{"compound": "Ca16Bi31AsO64", "space_group": "Cm", "method": "HSE06", "calculated band gap in the presence of spin-orbit coupling [eV]": 2.74}
{"compound": "Al42C18ON18", "space_group": "P31m", "system": "no spin", "method": "r2SCAN", "volume per atom [Å³ per atom]": 11.0}